Computed values

Task: estimate the r²SCAN result for Bi2 I1 La1 O4 in P4/mmm, no. 123.
Answer: magnetic moment 0.0 μB per atom

Q: What does r2SCAN+rVV10 give for TlInCl2 in P21/m?
A: The magnetic moment is 0.0 μB per atom.

Task: estimate the r²SCAN result for Ge3 Lu1 O9 Rb3 in C222₁, no. 20.
Answer: magnetic moment 0.0 μB per atom

Task: estimate the r²SCAN result for O13 Se6 Zn3 in C2/c, no. 15.
Answer: magnetic moment 0.0 μB per atom

Task: estimate the r²SCAN result for Cu1 Li2 P2 in P4/mbm, no. 127.
Answer: magnetic moment 0.0 μB per atom

Task: estimate the r²SCAN result for Ce1 Ir1 Si2 in Cmcm, no. 63.
Answer: magnetic moment 0.0 μB per atom

Task: estimate the r²SCAN result for Ni1 Si1 Sr1 Zn1 in Cmcm, no. 63.
Answer: magnetic moment 0.0 μB per atom

Task: estimate the r²SCAN result for Ba1 K3 Mg1 Sn1 in P3m1, no. 156.
Answer: magnetic moment 0.1 μB per atom

Task: estimate the HSE06+D3 result for demicheleite-(Cl) (bismuth thiochloride).
Answer: magnetic moment 0.0 μB per atom

Task: estimate the r²SCAN result for RhSbTe in Pca21.
Answer: magnetic moment 0.0 μB per atom

Q: What does GGA-PBEsol give for MoP in P63/mmc?
A: The magnetic moment is 0.0 μB per atom.

Q: What does GGA-PBEsol give for Ba2Ge3Te in P21/m?
A: The magnetic moment is 0.0 μB per atom.

Q: What does GGA-PBEsol give for O3 Sr1 Zn2 in Cmc2₁, no. 36?
A: The magnetic moment is 0.0 μB per atom.

Q: What does r²SCAN give for Ag3 La3 Sb4 in I4̄3d, no. 220?
A: The magnetic moment is 0.0 μB per atom.

Task: estimate the r²SCAN result for lautite (CuAsS).
Answer: magnetic moment 0.0 μB per atom

Q: What does r2SCAN+rVV10 give for cesium hexabromostannate(IV) in P3̄m1, no. 164?
A: The magnetic moment is 0.0 μB per atom.

Q: What does r2SCAN+rVV10 give for Ba2 O3 Sr1 in Immm, no. 71?
A: The magnetic moment is 0.0 μB per atom.

Task: estimate the vdW-DF-cx result for Ag2 Br1 Cl1 in Amm2, no. 38.
Answer: magnetic moment 0.0 μB per atom

Q: What does r²SCAN give for As1 Hf2 Si1 Te2 in P4̄m2, no. 115?
A: The magnetic moment is 0.0 μB per atom.

Q: What does r2SCAN+rVV10 give for B2 Rh3 Sc1 in P6/mmm, no. 191 (remark: the magnetic order is undecided)?
A: The magnetic moment is 0.0 μB per atom.

Q: What does r2SCAN+rVV10 give for F1 O1 Pb1 Tl1 in Pmn2₁, no. 31?
A: The magnetic moment is 0.0 μB per atom.

Task: estimate the r²SCAN result for B1 Ba2 F2 Na1 O3 in P4̄2₁m, no. 113.
Answer: magnetic moment 0.0 μB per atom

Task: estimate the r²SCAN result for Cl6 Ge1 Rb2 in P6₃mc, no. 186.
Answer: magnetic moment 0.0 μB per atom

Q: What does r²SCAN give for KReO4 in F-43m?
A: The magnetic moment is 0.0 μB per atom.

Task: estimate the r2SCAN+rVV10 result for B2 Ir2 La1 in Fddd, no. 70.
Answer: magnetic moment 0.0 μB per atom

Q: What does r2SCAN+rVV10 give for Cu1 F1 Sr1 Te1 in P4/nmm, no. 129?
A: The magnetic moment is 0.0 μB per atom.

Task: estimate the r2SCAN+rVV10 result for BaPdBi in P-6m2.
Answer: magnetic moment 0.0 μB per atom

Task: estimate the r2SCAN+rVV10 result for Bi1 Li2 Sn1 in Fm3̄m, no. 225.
Answer: magnetic moment 0.0 μB per atom

Task: estimate the r²SCAN result for Ga1 Sn3 Y2 in Amm2, no. 38.
Answer: magnetic moment 0.0 μB per atom

Q: What does HSE give for SrLaInTe3 in Imm2?
A: The magnetic moment is 0.0 μB per atom.

Task: estimate the r2SCAN+rVV10 result for Ba1 Sn4 Te5 in I4/m, no. 87.
Answer: magnetic moment 0.0 μB per atom

Task: estimate the r2SCAN+D4 result for TaIBr3 in Immm.
Answer: magnetic moment 0.0 μB per atom